First-principles data

Formula  Space group  Case  Theory  Result
Sc₆Ru₅Co  #71  -  HISS  N(E) within ~0.4 eV of EF 0.457 states/eV per atom
NpBr₃ (neptunium(III) bromide)  #176  (0001) facet, d_slab = 4.4 Å  DFT-PBEsol  highest spin magnetic moment among all atomic sites 3.741 Bohr magnetons
Sc3Rh2  P-3m1  -  DFT-PBEsol  single-crystal elastic constant C33 142.2 GPa; single-crystal elastic constant C44 48.66 GPa; Poisson's ratio (Voigt–Reuss–Hill average) 0.361; polycrystalline longitudinal sound velocity 5.132 km/s; transverse acoustic velocity vT in polycrystalline form 2.392 km/s; Debye temperature derived from elastic moduli 300.4 K
SrPdAu₄  #187  neutral vacancy on the Au sublattice (6-fold site), relative to the pure elements, supercell of 36 atoms  DFT-PBEsol  defect formation energy 0.81 eV